Computed values

Sr2Ni2Ag [No. 71] by r2SCAN -> unsigned quadrupole coupling constant (QCC) of Ni 8.57 MHz, highest Ni NQR frequency 4.29 MHz, principal EFG component Vzz at the Ag site -10.4 ×10²¹ V/m², Ag quadrupolar asymmetry parameter ηQ 0.75
Nd4Os6O19 [No. 197] by r2SCAN -> total magnetic moment μ_tot excluding 4f electrons 2 μB per formula unit, magnetization μ₀M without 4f moments 0.065 T
Ti2MnAg [P4/mmm] by r2SCAN -> (ρλ)_max (worst transport axis) 15.5 ×10⁻¹⁶ Ω m²
SrEuAuSb [F-43m] by r2SCAN+rVV10 -> VBM offset between the two spin channels 0.50 eV, absolute difference between majority- and minority-spin CBM energies 0.20 eV
TlCoOsO6 [P312] by r2SCAN+U -> mean atomic volume 11.7 A^3/atom
Mn2PdO6 [No. 162] by HSE06 -> largest unsigned sphere-projected magnetic moment among manganese sites 2.68 Bohr magnetons
MnGaAl [No. 38] by r2SCAN -> net spin moment 0.00 Bohr magnetons per atom
Ti5Ir3 [No. 193] by r2SCAN -> avg. Bader vol. (Ti) 10.6 Å3, avg. Bader vol. (Ir) 24.5 Å3